DFT results

TaVMoS6 (space group P3m1) by mBEEF (remark: doubtful: it includes the strain energy of another functional's geometry) => E_f -0.90 eV atom⁻¹